Calculated properties

| Formula | Symmetry | System | Method | Bulk modulus [GPa] | observed |
|---|---|---|---|---|---|
| SnV2O6 | P-31m, No. 162 | - | r²SCAN | 225 | - |
| thortveitite (Sc2Si2O7) | C2/m | no spin | r²SCAN | 173 | - |
| Y12MgCo5 | Immm | - | r²SCAN | 51 | - |
| anti-Ruddlesden-Popper Sr4P2O | I4/mmm | - | r2SCAN+rVV10 | 56 | - |
| spinel ZnFe2O4 | Fd-3m | - | r2SCAN+U | 184 | bulk modulus 182.4 GPa (franklinite, single crystal, adiabatic, synthetic crystal, ultrasonic) |
| Fe13Co3 | P4/mmm, No. 123 | - | r²SCAN | 192 | - |
| Li8PtO6 | R-3, No. 148 | - | r²SCAN | 108 | - |
| FeCo3Ge | Cmcm | - | r²SCAN | 189 | - |
| zinc hexafluorotitanate | R-3, No. 148 | - | r²SCAN | 20 | - |
| TaMo2 | I4/mmm | - | r²SCAN | 254 | - |
| monoclinic yttrium oxyhydroxide | - | - | r2SCAN+rVV10 | 119 | - |
| TiVN | P4/nmm, No. 129 | - | r²SCAN | 242 | - |
| calcium monophosphide | P-62m, No. 189 | - | r2SCAN+rVV10 | 58 | - |
| LiSrSb | Pnma | - | r²SCAN | 36 | - |
| thallium indium diselenide | R-3m, No. 166 | - | r2SCAN+rVV10 | 49 | - |
| K6Na2MnMo6O24·12H2O | R-3m, No. 166 | - | r2SCAN+U+rVV10 | 39 | - |
| Sc2SnC MAX phase | - | - | r2SCAN+rVV10 | 103 | - |
| FeGaAl | Pmmm, No. 47 | - | r²SCAN | 111 | - |
| In3CrO6 | R-3, No. 148 | - | r²SCAN | 179 | - |
| Ba2Ru3O10 | C2/m, No. 12 | - | r²SCAN | 64 | - |
| CeHf7O16 | P1 | - | r²SCAN | 212 | - |
| C2H6Te2 | C2/c | - | r2SCAN+D4 | 9 | - |
| KCaP | P4/nmm, No. 129 | - | r²SCAN | 26 | - |
| CoGaGe | Pnma, No. 62 | - | r²SCAN | 126 | - |
| K4CdP2 | R-3m, No. 166 | - | r²SCAN | 18 | - |
| AsTe | Fm-3m, No. 225 | - | r2SCAN+rVV10 | 71 | - |
| spinel CuZr2S4 | - | - | r2SCAN+rVV10 | 99 | - |
| cubic BaF2 | Fm-3m | - | r²SCAN | 61 | bulk modulus 58.12 GPa (fluorite, 298 K, adiabatic, pulse superposition) |
| Ti4Ni4Ge7 | I4/mmm, No. 139 | - | PBEsol | 163 | - |
| Sr4As2O | I4/mmm | - | r2SCAN+rVV10 | 53 | - |
| ZrNbC2 | R-3m, No. 166 | - | r²SCAN | 271 | - |
| GdNi4B | P6/mmm, No. 191 | - | r²SCAN | 171 | - |